Simulation summary

r²SCAN+U run on Li2NiFeO4 (C2/c) finished: total magnetic moment per atom = 0.00 μ_B/atom
DFT-r2SCAN run on NaBr3 (C2/m) finished: total magnetic moment per atom = 0.00 μ_B/atom
DFT-r2SCAN run on RaNiIO6 (P312) (remark: the magnetic order is undecided) finished: total magnetic moment per atom = 0.11 μ_B/atom
r²SCAN+rVV10 run on W3TeSe2S3 (Cm) finished: total magnetic moment per atom = 0.00 μ_B/atom
r²SCAN+rVV10 run on Lu2Po2Se (R-3m) finished: total magnetic moment per atom = 0.00 μ_B/atom
DFT-r2SCAN run on Na3Sc4Ti2O8 (R-3m) finished: total magnetic moment per atom = 0.00 μ_B/atom
r²SCAN+rVV10 run on InGe3Te (P-3m1) finished: total magnetic moment per atom = 0.00 μ_B/atom
DFT-HSE06 run on orthorhombic LaGaO3 (Pnma) finished: total magnetic moment per atom = 0.00 μ_B/atom
DFT-r2SCAN run on rock salt TaC finished: total magnetic moment per atom = 0.00 μ_B/atom
r²SCAN+U run on FeGeOsO6 (P312) finished: total magnetic moment per atom = 0.22 μ_B/atom
r²SCAN+rVV10 run on Sc2TeI2 (R-3m) finished: total magnetic moment per atom = 0.00 μ_B/atom
r²SCAN+rVV10 run on Ra4AcSbPo4 (I4/m) finished: total magnetic moment per atom = 0.00 μ_B/atom
r²SCAN+D4 run on As2I4 (P-1) finished: total magnetic moment per atom = 0.00 μ_B/atom
DFT-r2SCAN run on beta-CrPO4 (Cmcm) finished: total magnetic moment per atom = 0.00 μ_B/atom
DFT-r2SCAN run on CsGaH4 (Pnma) finished: total magnetic moment per atom = 0.00 μ_B/atom
DFT-r2SCAN run on Ti3NbHg2C2 (P3m1) finished: total magnetic moment per atom = 0.00 μ_B/atom
r²SCAN+D4 run on HgAsO3 (P-31m) finished: total magnetic moment per atom = 0.00 μ_B/atom
r²SCAN+rVV10 run on C2H8B6O9 (P3121) finished: total magnetic moment per atom = 0.00 μ_B/atom
DFT-PBE run on Hf2N2S (P-3m1) finished: total magnetic moment per atom = 0.00 μ_B/atom
r²SCAN+rVV10 run on HgBrCl (P21/c) finished: total magnetic moment per atom = 0.00 μ_B/atom
DFT-r2SCAN run on LaPtBe (P63/mmc) finished: total magnetic moment per atom = 0.00 μ_B/atom
r²SCAN+rVV10 run on Pb2InTaO6 (Fm-3m) finished: total magnetic moment per atom = 0.00 μ_B/atom
DFT-PBE run on Mn(N3)2 (P-3m1) finished: total magnetic moment per atom = 0.00 μ_B/atom
DFT-r2SCAN run on CuCo2FeS4 (C2) finished: total magnetic moment per atom = 0.00 μ_B/atom